DFT results

rev-vdW-DF2 gives a two-dimensional crystal of monoclinic Sn2Ge2SSe3 [Pm, #6] (1 layer) a cleavage energy of 0.5 J/m^2.
PBE+D3(BJ) predicts that a two-dimensional crystal of rhombohedral SbScSeTe2 [R3m, #160] (2 layers) has a cleavage energy of 0.8 J/m^2.
MACE-MPA-0 (machine-learned potential) gives orthorhombic TaReS2Te2 [Imm2, #44] an enthalpy of formation of -0.6 eV/atom.
r2SCAN+rVV10 gives a neutral Sb vacancy in ScGe2SbTe5 [P3m1] (36-atom cell) an average nearest-neighbor outward relaxation at the defect site of -0.070 Å and a maximum host-atom displacement of 0.266 Å.
DFT-r2SCAN predicts that a neutral Li-site vacancy (V_Li) in trigonal Li2SnN2 [P-3m1, #164] (45-atom cell, from the pure elements) (remark: doubtful: it includes the strain energy of another functional's geometry) has a defect formation enthalpy ΔHf of 2.5 eV.
DFT-HSE06 gives monoclinic GaAlPSb [Cm, #8] (under -1.5% of biaxial strain in the (10-10) plane (on the ordered crystal's own axes)) a calculated maximum bandgap in the neighbourhood of the Fermi energy of 0.818 eV and a calculated electronic gap between occupied and empty levels of 0.818 eV.
PBE0@PBE gives the (11-20) face of 2H-zinc monoselenide (6.0 Å film) an IP of 7.0 eV. Experiment gives ZnSe (F-43m) an ionisation energy of 6.76 eV.
RPBE predicts that the (110) surface of L10 NiFe [P4/mmm] (7.0 Å film) has a WF of 4.4 eV.
PBE+D3(BJ) predicts that the (11-20) surface of AuSbTe2 [R3m] (6.2 Å film) (remark: doubtful: it includes the strain energy of another functional's geometry) has a surface energy per unit area of 0.6 J/m^2.
MACE-MPA-0 (machine-learned potential) predicts that monoclinic MgCdZn2Te4 [Cm, #8] has a cell volume per atom of 33 Å³/atom.
DFT-PBE gives a two-dimensional crystal of 2H-tungsten(IV) telluride (1 layer) a conduction band minimum below the vacuum level of 3.6 eV.
PET-OMat-S (machine-learned potential) predicts that rhombohedral RuNiGe4 [R-3m, #166] has an enthalpy of formation of -0.1 eV/atom.
PBE0 predicts that orthorhombic In3Ga2As5 [Imm2, #44] has a calculated minimum direct energy gap of 1.196 eV.
DFT-r2SCAN predicts that a Sb substitutional on Si (Sb_Si) in rhombohedral HfSiC2 [R3m, #160] (under +2.25% of biaxial strain in the (0001) plane (on the ordered crystal's own axes), 1 in 7) (remark: doubtful) has a net spin magnetisation per cell of 1 μ_B.
DFT-PBEsol predicts that the (11-20) face of hexagonal RhCo [P-6m2, #187] (6.6 Å film) has a density of states within about 0.2 eV of the Fermi energy of 1.409 states/eV per atom, a spin polarization near EF of -39.88 % and a maximum spin magnetic moment on a single atom of 2.043 μ_B.
rev-vdW-DF2 predicts that a sheet of r-BN [R3m] (2 layers) (remark: doubtful) has an IP of 5.9 eV.
PBE0@PBE predicts that the (010) face of orthorhombic GeSiO4 [Cmmm, #65] (9.2 Å film) has a calculated band gap of 4.7 eV.
DFT-r2SCAN predicts that cubic elemental ruthenium [Fm-3m, #225] has a density of states within about 0.4 eV of the Fermi energy of 0.999 states/eV per atom.
PW91 predicts that the (10-10) surface of ZnAl2 [P-3m1] (12.1 Å film) has a density of states within about 0.2 eV of the Fermi energy of 0.350 states/eV per atom.
BLYP gives the (010) face of orthorhombic Ca2PtZn [Amm2, #38] (8.5 Å film) a WF of 1.7 eV.
DFT-r2SCAN predicts that the (0001) face of hexagonal Ni3Sn [P63/mmc, #194] (10.5 Å film) has a WF of 4.8 eV.
DFT-PBE gives a neutral Au-site vacancy (V_Au) in trigonal Au2Cu [P-3m1, #164] (27-atom cell, Au-rich) a defect formation enthalpy ΔHf of 0.7 eV.
DFT-PBE predicts that zincblende aluminium antimonide has a longitudinal wave speed cL in a polycrystal of 4.646 km s⁻¹, a polycrystalline shear wave velocity of 2.659 km s⁻¹ and an elastic Debye temperature θD of 282.2 K. In experiments on it, the longitudinal speed of sound is 4.85 km/s (298 K), the transverse speed of sound is 2.84 km/s and the Debye temperature is 292 K (referred to 0 K).
DFT-PBEsol gives the (010) face of monoclinic TiIrSi2 [P21/m, #11] (4.0 Å film) a WF of 4.9 eV.
PET-OMat-S (machine-learned potential) predicts that tetragonal BaCuZnAs2 [I-4m2, #119] has an enthalpy of formation of -0.5 eV/atom.
DFT-r2SCAN gives the (110) face of orthorhombic WMoSi4 [Cmme, #67] (5.9 Å film) a WF of 4.9 eV.
DFT-PBE gives the (110) face of cubic AlFe [Pm-3m, #221] (10.1 Å film) a net magnetic moment μ of 0.6 μ_B/atom.
DFT-PBEsol predicts that the (11-20) surface of wurtzite MgTe [P63mc] (9.1 Å film) has a surface energy per unit area of 0.3 J/m^2.
GFN1-xTB (tight binding) gives a neutral Ge-site vacancy (V_Ge) (next to 3 Ge and 1 Si) in monoclinic SiGe [P21/m, #11] (under +2% of biaxial strain in the (001) plane ({110} on the underlying cubic axes), 64-atom cell) a calculated electronic gap between occupied and empty levels of 0.000 eV.
DFT-PBE gives the (10-10) face of hexagonal LaPd2In [P63/mmc, #194] (4.0 Å film) (remark: doubtful: it includes the strain energy of another functional's geometry) a surface energy per unit area of 1.2 J/m^2.
DFT-r2SCAN predicts that the (100) face of orthorhombic PdNiSi2 [Pmn21, #31] (5.1 Å film) has a WF of 4.6 eV.
DFT-PBE predicts that a two-dimensional crystal of monoclinic HfSSe [C2/m, #12] (1 layer) has an IP of 5.9 eV.